intermediate in the aqueous cleavage of the Si-O bond of SiH(CH3)2-OSiH3 (a cluster model of a silylated oxide or low-k film) by acid hydrolysis with H3O⁺, 3 further explicit waters, etchant at 1 mol/L, associative path; at this point: adduct by B3LYP-D4/C-PCM → silicon–oxygen separation along the bond to the leaving group 2.012 Å
second intermediate in the aqueous cleavage of the Si-O bond of Si(C6H5)(OH)2-OSiH3 (a cluster model of a low-k film or a silane's monolayer) by water (helped by H3PO4), 3 further explicit waters, etchant at 1 mol/L, associative path; at this point: adduct by B3LYP-D4/C-PCM → silicon–oxygen separation along the bond to the leaving group 1.839 Å
second transition state in the aqueous cleavage of the Si-O bond of Si(OH)3-OHf(OH)3 (a cluster model of a silicate of Hf) by water (helped by H3PO4), 3 further explicit waters, etchant at 1 mol/L, associative path; at this point: Si-O breaks by B3LYP-D4/C-PCM → silicon–oxygen separation along the bond to the leaving group 2.309 Å, unsigned wavenumber of the imaginary mode 152 cm^-1
first intermediate in the aqueous cleavage of the Si-O bond of Si(OH)3-OB(OH)3⁻ (a cluster model of borosilicate glass) by H2F3⁻, 3 further explicit waters, etchant at 1 mol/L, associative path; at this point: adduct by B3LYP-D4/C-PCM (remark: continuum solvation is poor at so high a charge) → silicon–oxygen separation along the bond to the leaving group 1.655 Å, length of the new Si-F bond 1.813 Å, entering group–reaction centre–leaving group bond angle 88 deg
SiF(OCH₃)₃ + HF → SiF₂(OCH₃)₂ + CH₃OH protolysis transition state in the gas phase, singlet reaction channel by ωB97X-D3(BJ) → Si-O distance (breaking bond) 1.77 Å, Mayer bond order of the scissile silicon–oxygen bond 0.80, H-F distance (breaking bond) 1.25 Å, Mayer bond order of the scissile hydrogen–fluorine bond 0.36, bond-forming Si···F distance 2.06 Å, BO_Mayer(Si–F) of the forming bond 0.46
solute SiH(GeH₃)₂-OH in liquid H2O, pre-attack state, target bond denoted by the dash by B3LYP-D4/C-PCM → silicon–oxygen separation along the bond to the leaving group 1.675 Å
third transition state in the aqueous cleavage of the Si-O bond of Si(C6H5)(OH)2-OSiH3 (a cluster model of a low-k film or a silane's monolayer) by H3PO4, 3 further explicit waters, etchant at 1 mol/L, associative path; at this point: Si-O breaks by B3LYP-D4/C-PCM → silicon–oxygen separation along the bond to the leaving group 2.293 Å, unsigned wavenumber of the imaginary mode 78 cm^-1
the first intermediate in the aqueous cleavage of the Si-O bond of SiF3-OHf(OH)3 (a cluster model of a silicate of Hf) by H3PO4, 3 further explicit waters, etchant at 1 mol/L, associative path; at this point: adduct by B3LYP-D4/C-PCM → silicon–oxygen separation along the bond to the leaving group 1.632 Å